DFT results

1. monoclinic zirconium dioxide, C–Cl complex (C_O–Cl_O), charge 0, spin 1/2, on the O site with 4 Zr at a mean 2.21 Å and the O site with 3 Zr at a mean 2.09 Å, about C1 symmetry, nucleus: Zr with 6 O at 2.07 to 2.36 Å and 1 C at 2.21 Å, 2.21 Å from the atom with the most spin: HSE06 (remark: this charge is never the stable one; the isotropic part is numerically unsure by about 3 MHz; the isotropic part lacks core polarization) isotropic ⁹¹Zr hyperfine coupling a -111 MHz
2. β-Si3N4 in P63/m, B on Si's site next to C on N's site, on the N site with 3 Si neighbours at a mean 1.74 Å, net spin 1 μB at charge -1 and 0 μB at charge -2, in a metastable form at charge -1: HISS (remark: the pair isn't bound at some charges) mass-weighted displacement ΔQ between the charge states (-1/-2) 0.93 amu^½ Å, largest displacement of an atom between the charge states (-1/-2) 0.08 Å
3. a regular O atom near the interface of SiO2 on Si0.75Ge0.25(001) strained to Si, 0.5 Å into the amorphous SiO2 from interface 1, total charge +1, reaction: H in a bond of the channel → H on the interface's O: r2SCAN + harmonic transition-state theory (remark: one path at one site in one model; the reactants have a lower arrangement; only H's modes are counted; no tunnelling; not checked against measurements) kinetic isotope effect on the forward rate, hydrogen over deuterium (at 125 °C) 2.1, kinetic isotope effect on the forward rate, hydrogen over deuterium (at 400 °C) 1.7
4. the reaction HCN* → CH* + N* on Al/Co-terminated CoAl(110) precovered with 14.3 Al per nm², 0.91 nm² cell: rev-vdW-DF2 C-N distance in the transition state (breaking bond) 1.92 Å, magnitude of the transition state's imaginary frequency (rigid slab) 389 cm-1, net Bader charge on the adsorbate in the transition state -3.59 e, zero-point correction to the forward barrier -0.07 eV